First-principles data

substrate-free ZrO2 film 6 cation layers thick, cut parallel to the (-111) plane of the monoclinic P21/c crystal, unpassivated, 1 Hf on Zr sites per 44 Å² surface cell, dopants in the central layers; LDA on r2SCAN+rVV10 geometries (remark: not checked against measurements); solution energy (taking up monoclinic HfO2 and giving off monoclinic ZrO2) 0.017 eV per Hf; magnitude of the doping-induced change in the vacuum-level step 0.02 eV